Computed values

A surface In atom (bonded to 5 O, and to O of the adsorbate; 1.4 Å below the adsorbate-free surface's top heavy atom; one of 2 alike) beside reacted HCOOH (split into CHO2 (on In) and H (on O)) on hydroxylated (111)-oriented slab of bixbyite In₂O₃ with 3.4 bridged OH groups per nm² (adsorbed at a surface density of 0.56 × 10¹⁴ per cm²) was studied in PBEsol ΔSCF on r2SCAN+rVV10 geometries (remark: its calibration, in a metal, may not carry over; other products may be lower), where its In 3d5/2 core-level binding energy (CLBE, from the surface's pre-adsorption vacuum level, aligned to one measured peak) equals 448.45 eV.